First-principles data

We ran r²SCAN+U+rVV10 on WO3N2H4 (P3221) and found that its basal-plane hole effective mass is 2.3 m₀ and its m*h,∥c is 3.0 m₀.

We ran r²SCAN+rVV10 on BaTiSe2S (#123) and found that its magnitude of CQ(S) is 3.47 MHz and its highest NQR transition frequency for S is 1.73 MHz.

When Mg2Co3 (C2/m) is calculated with r²SCAN, the volume is 13.8 A^3/atom.

When Ti3NbRu4 (#47) is calculated with r²SCAN, the elastic modulus c11 is 434 GPa, the elastic modulus c12 is 138 GPa, the elastic modulus c13 is 137 GPa, the elastic modulus c22 is 378 GPa, the elastic modulus c23 is 193 GPa and the elastic modulus c33 is 377 GPa.